r2SCAN+rVV10 predicts that Mg3PbS [Pm-3m] has a formation energy of -0.42 eV/atom.
r2SCAN+rVV10 gives La2GeBr2 [P-3m1] a formation energy of -1.74 eV/atom.
DFT (PBEsol) predicts that tetragonal SrCa3Zr4O12 [P4_2mc] has a formation energy of -3.37 eV/atom.
DFT (r2SCAN) gives hexagonal Ba7NiGe [P-6m2] a formation energy of -0.16 eV/atom.
hybrid DFT (HSE06) gives tetragonal KClF [I4/mmm] a formation energy of -1.87 eV/atom.
DFT (r2SCAN) gives tetragonal YPt3Ge [P4mm] a formation energy of -0.98 eV/atom.
r2SCAN+rVV10 gives monoclinic KMo3O9 [Cm] a formation energy of -2.07 eV/atom.
r2SCAN+rVV10 gives rhombohedral Hf2In2CCl2 [R-3m] a formation energy of -1.16 eV/atom.
DFT (r2SCAN) predicts that rhombohedral K3AgCl4 [R3m] has a formation energy of -1.80 eV/atom.
DFT (r2SCAN) predicts that hexagonal PtWN2 [P-6m2] has a formation energy of -0.26 eV/atom.
DFT (r2SCAN) gives tetragonal Pt2CuIn [P4/mmm] a formation energy of -0.43 eV/atom.
DFT (r2SCAN) predicts that tetragonal NaMg3In4 [P4/mmm] has a formation energy of -0.16 eV/atom.
r2SCAN+rVV10 predicts that trigonal ordered In0.5Al0.5Sb [P3m1] has a formation energy of -0.20 eV/atom.
DFT (r2SCAN) predicts that hexagonal NaZnGe [P6_3/mmc] has a formation energy of -0.07 eV/atom.
DFT (r2SCAN) gives tetragonal CuBeAlTe3 [I-42d] a formation energy of -0.42 eV/atom.
DFT (PBEsol) predicts that tetragonal LiV3Au2H4 [P4/mmm] has a formation energy of -0.25 eV/atom.